Task: estimate the r²SCAN result for Eu2Co2O2SeS [P3m1].
Answer: enthalpy of formation -1.88 eV per atom

Q: What does r²SCAN give for Y2CoGa8 [P4/mmm]?
A: The enthalpy of formation is -0.48 eV per atom.

Task: estimate the r²SCAN result for Ba8Pt3Au2 [C2/m].
Answer: enthalpy of formation -0.71 eV per atom

Task: estimate the r2SCAN+U result for TiVO4 [C2221].
Answer: enthalpy of formation -2.85 eV per atom

Q: What does r²SCAN give for Ta5Mo2 [C2/m]?
A: The enthalpy of formation is -0.10 eV per atom.

Q: What does r²SCAN give for Hf3Zr3CuSb2 [P-62m]?
A: The enthalpy of formation is -0.57 eV per atom.

Task: estimate the r²SCAN result for Ca2GaRhO6 [P21/c].
Answer: enthalpy of formation -2.12 eV per atom

Q: What does r2SCAN+rVV10 give for RbCaLaBr6 [P-31c]?
A: The enthalpy of formation is -2.20 eV per atom.

Task: estimate the r²SCAN result for Lu(IO3)F2 [C2].
Answer: enthalpy of formation -2.31 eV per atom

Q: What does r²SCAN give for Ba5Pd6Ge6 [Im-3m]?
A: The enthalpy of formation is -0.72 eV per atom.

Q: What does r²SCAN give for V2Ni8Ge [C2/m]?
A: The enthalpy of formation is -0.17 eV per atom.

Task: estimate the r2SCAN+rVV10 result for La4PTeSe2 [P2/m].
Answer: enthalpy of formation -2.08 eV per atom